Simulation summary

triclinic barium zinc pyrophosphate (P-1) was studied in r²SCANh, where its calculated least direct gap equals 6.26 eV. Within BLYP, paraelectric cesium dihydrogen phosphate is found to have a calculated least direct gap of 4.99 eV. hexagonal terbium indate (P6₃cm) was studied in SCAN (remark: 4f levels left out), where its calculated least direct gap equals 2.71 eV. zinc-blende BeS (F-43m) was studied in r²SCANh, where its calculated least direct gap equals 6.88 eV. topaz-OH (Al₂SiO₄(OH)₂) (Pnma) was studied in LAK, where its calculated least direct gap equals 6.57 eV. beta-lithium gallate (structure relaxed at the r²SCAN level) was studied in HSE06 with spin-orbit coupling, where its calculated least direct gap equals 5.09 eV. As measured, LiGaO2 (Pna21) has a band gap of 5.6 eV (orthorhombic). alpha-CdSO4 (Pmn21) was studied in HSE06+D3, where its calculated least direct gap equals 5.69 eV. Within DD-RSH-CAM with spin-orbit coupling, BiPS4 (Ibca) (on the r2SCAN+rVV10 structure) is found to have a calculated least direct gap of 2.16 eV.